DFT results

According to optB88-vdW on rev-vdW-DF2 geometries, an ordered monolayer of C6H6O (R-OH → RO* + ½ H2, R = phenyl) on clean Rh(111) single-crystal surface (4.6 molecules per nm², 2 per cell) (remark: not checked against measurements) has a monolayer formation energy per molecule from the uncoated substrate and the vapor (negative values favorable) of -0.71 eV.

According to r²SCAN on HSE06 geometries, the Au$_{Si}$–Li$_{i}$ center in diamond cubic silicon (charge 0, spin 1, about C3v symmetry, nucleus: Si with 4 Si at 2.33 to 2.36 Å, 3.8 Å from the atom with the most spin, mean of 3 alike) (remark: the ground state is unsure) has a net spin within the atom's Voronoi cell of 0.025 electrons.

At the DFT-HSE06 level, Ta$_{Al}$ in sapphire (alumina) (charge +1, spin 1/2, about C1 symmetry, nucleus: Al with 6 O at 1.85 to 1.98 Å, 3.59 Å from the atom with the most spin) (remark: the isotropic part lacks core polarization) shows a smallest-magnitude principal value of the ²⁷Al hyperfine tensor of 14.3 MHz, an aluminum-27 A-tensor principal value ranked second by magnitude of 14.4 MHz and a principal ²⁷Al hyperfine coupling of largest magnitude of 17.6 MHz.

According to r²SCAN+rVV10, ClF$_3$ on beta-Si$_3$N$_4$ (0001) having 6.0 OH/nm² plus 6.0 NH/nm² (coverage 0.67 per nm², intact) (remark: the surface is metastable, as it has a lower form; at best metastable, as a reacted form is lower in r2SCAN+rVV10) has a surface distortion energy of 0.38 eV, a molecular deformation energy on adsorption of 0.24 eV, an interaction energy of the strained adsorbate and surface in the distortion/interaction analysis of -1.25 eV, a dispersion component of the adsorption energy from the nonlocal correlation functional of -0.19 eV, a ΔZPE of adsorption of 0.02 eV and a harmonic wavenumber of the highest-frequency adsorbate mode of 683 1/cm.